Simulation summary

Compound & Symmetry & Case & Functional & Remark & Result \\
\hline
Nb$_9$Se & P2$_1$/m & - & r2SCAN+rVV10 & - & net magnetic moment μ 0.00 μB per atom \\
Ti$_2$Cu$_2$Rb$_3$Cl$_{13}$ & Pmm2 & gap: HSE06, wavelength: 589, thickness: 500 & r2SCAN+rVV10 with independent particles and HSE06's gap & - & independent-particle electronic dielectric constant 4.84 \\
CsRh2Te2 & I4/mmm & - & DFT-PBE & - & formation energy from the elements -0.45 eV atom⁻¹ \\
Cr4UC4 & I4/m, No. 87 & - & DFT-r2SCAN & - & formation energy from the elements -0.14 eV atom⁻¹ \\
Y$_2$AsI$_2$ & P$\bar{3}$m1 & - & r2SCAN+rVV10 & - & formation energy from the elements -1.73 eV atom⁻¹ \\
lead bromide iodide & Pnma & - & DFT-r2SCAN & - & cell volume per atom 34.6 Å3/atom \\
Ho4OsCu3 & Pmn21 & - & DFT-r2SCAN & - & density 10.38 g cm⁻³; ΔE vs. competing phases 2 meV/atom; DOS at E$_F$ 0.54 per eV per atom \\
GdPdAl & Pnma & - & DFT-r2SCAN & - & formation energy from the elements -0.86 eV atom⁻¹ \\
CrBa$_4$Se$_5$ & P4/nmm & - & r2SCAN+rVV10 & the magnetic order is undecided & maximum magnetic moment on an individual atom 3.40 μB; saturation magnetization 0.14 T; magnitude of the spin polarisation P at the Fermi energy 100 %; lowest energy among non-FM spin configurations, referenced to FM 0.0 meV per magnetic atom \\
cubic elpasolite FeNaCs$_2$F$_6$ & - & - & DFT-PBE & - & net magnetic moment μ 0.00 μB per atom \\
CsCl-type ZnGd & - & - & DFT-r2SCAN & - & formation energy from the elements -0.35 eV atom⁻¹ \\
CuCs$_2$SbCl$_6$ & Fm$\bar{3}$m & - & DFT-HSE06 & - & calculated smallest valence-to-conduction band separation at the same k-point 2.88 eV \\